Computed values

Task: estimate the r2SCAN+U+rVV10 result for CuLa3O6 in P2/m.
Answer: mean atomic volume 15 Å^3/atom

Q: What does r2SCAN give for SrIr2BeB in C2/c?
A: The incompressibility is 137 GPa.